According to HSE06, the (Zn_Ga–Li_Ga) defect complex in β-gallia (energetically preferred configuration in each charge state) (remark: the pair may not be bound; its two charges lie on unlike sites or axes; not checked against measurements) has a (-/2-) CTL above the VBM of 1.84 eV, a pressure coefficient of the energy separation from the VBM up to the (-1/-2) level of -5 meV/GPa and a pressure derivative of the (-1/-2) level depth below the conduction-band minimum of 51 meV/GPa.
According to DD-r²SCAN, the (Vac_As–Sn_Ga) defect complex in zinc-blende gallium(III) arsenide in No. 216 (total magnetic moment 0 μB for q = 0 and 1 μB for q = -1) (remark: the same atoms are lower as another defect) has a (0/-) CTL above the VBM of 1.04 eV and a (0/-) CTL below the CBM of 0.30 eV.
At the DD-RSH-CAM level, a Ti_i center in ordered inverse spinel zinc orthostannate in No. 91 (remark: a lower state may be missing; less sure for a partly filled d or f shell; the host's gap may be too wide; the guest may have taken a host atom's site; this method missed its lab check) shows a (4+/3+) CTL above the VBM of 3.06 eV and a (4+/3+) CTL below the CBM of 1.71 eV.
According to G0W0@r²SCAN + r²SCAN+rVV10 relaxation energies, interstitial N in stibnite Sb2S3 in Pnma (remark: a lower state may be missing; an unsure finite-size correction; a charge may not be stable; not converged with the cell's size; not checked against measurements) has a (5+/4+) CTL above the VBM of 0.50 eV.
At the r²SCAN+rVV10 with HSE06 band edges level, a Mo_i center in 2H-tungsten diselenide (remark: a lower state may be missing; less sure for a partly filled d or f shell) shows a (0/-) CTL above the VBM of 1.28 eV and a (0/-) CTL below the CBM of 0.22 eV.
At the DD-r²SCAN level, the (Mg_Si–Be_Si) defect complex in 4H-silicon carbide in No. 186 (energetically preferred configuration in each charge state) (remark: the spin is unsure; not checked against measurements) shows a (0/-) CTL above the VBM of 0.84 eV, a pressure coefficient of the energy separation from the VBM up to the (0/-1) level of 1 meV/GPa and a pressure derivative of the (0/-1) level depth below the conduction-band minimum of 2 meV/GPa.
At the HSE06 level, In on P's site in free-standing monolayer phosphorene (remark: a charge is only barely stable; such values missed their lab check) shows a (0/-) CTL above the VBM of 1.58 eV, a (0/-) CTL below the CBM of 0.02 eV and a vacuum-referenced (0/-1) charge transition level of -3.88 eV.
At the DD-RSH-CAM level, a Mo_i center in rhombohedral lanthanum aluminum oxide in No. 167 (remark: a lower state may be missing; the guest may have taken a host atom's site; less sure for a partly filled d or f shell; r2SCAN misplaces the host's 4f levels; the host's gap may be too wide; this method missed its lab check) shows a (5+/4+) CTL above the VBM of 2.53 eV, a (5+/4+) CTL below the CBM of 3.89 eV, a (4+/2+) CTL above the VBM of 3.23 eV and a (4+/2+) CTL below the CBM of 3.18 eV.
At the rev-vdW-DF2 level, Fe on Mo's site beside a vacancy of Te in free-standing monolayer 2H-MoTe2 (remark: such values missed their lab check) shows a (+/0) CTL above the VBM of -0.11 eV, a (+/0) CTL below the CBM of 1.22 eV, a vacuum-referenced (+1/0) charge transition level of -5.19 eV, a (0/-) CTL above the VBM of 0.50 eV, a (0/-) CTL below the CBM of 0.60 eV and a vacuum-referenced (0/-1) charge transition level of -4.58 eV.
At the PBEsol on r²SCAN geometries level, silver interstitial in amorphous Si2N2O (energetically preferred site of each cell, arithmetic mean over cells) (remark: not checked against measurements; a learned potential made the glass; the guest binds to a flaw of the glass in some cells; this method may prefer other sites; a charge between them is left out, as it didn't stay on the guest) shows a (+/-) CTL above the VBM of 1.86 eV.
At the DD-r²SCAN level, the (Ti_Hf–Al_Si) defect complex in hafnon (hafnium orthosilicate) (energetically preferred configuration in each charge state) (remark: not checked against measurements) shows a (+/0) CTL above the VBM of 1.00 eV, a pressure coefficient of the energy separation from the VBM up to the (+1/0) level of -3 meV/GPa and a pressure derivative of the (+1/0) level depth below the conduction-band minimum of 27 meV/GPa.
According to r²SCAN with HSE06 band edges, a Ta_Al center in Ga3AlP4 in No. 215 (ordered alloy) (remark: spin-orbit coupling matters here, and is left out; less sure for a partly filled d or f shell) has a (2+/+) CTL above the VBM of 0.48 eV, a (2+/+) CTL below the CBM of 1.80 eV, a (+/0) CTL above the VBM of 0.95 eV and a (+/0) CTL below the CBM of 1.33 eV.
According to HSE06, the (Sc_Hf–F_O) defect complex in HZO (HfZrO4) in No. 7 (ordered alloy, ground-state structure in each charge state) (remark: not checked against measurements) has a (0/-) CTL above the VBM of 5.48 eV, a pressure coefficient of the energy separation from the VBM up to the (0/-1) level of 16 meV/GPa and a pressure derivative of the (0/-1) level depth below the conduction-band minimum of -5 meV/GPa.
According to r2SCAN, an Ir_Si center in zinc-blende SiGe (ordered alloy, total magnetic moment 0 μB for q = +1 and 1 μB for q = 0) (remark: this method missed its lab check) has a (+/0) CTL above the VBM of 0.39 eV and a (+/0) CTL below the CBM of 0.39 eV.
According to HSE06, the (Sb_Sn–In_Sn) defect complex in rutile stannic oxide in No. 136 (energetically preferred configuration in each charge state) (remark: not checked against measurements) has a (+/0) CTL above the VBM of 0.27 eV, a pressure coefficient of the energy separation from the VBM up to the (+1/0) level of -7 meV/GPa and a pressure derivative of the (+1/0) level depth below the conduction-band minimum of 62 meV/GPa.
According to r²SCAN with HSE06 band edges, a K_Nb center in ferroelectric LN (remark: the host's gap is unsure; the carriers probably lie mostly on the host's atoms) has a (2-/4-) CTL above the VBM of 2.19 eV and a (2-/4-) CTL below the CBM of 2.84 eV.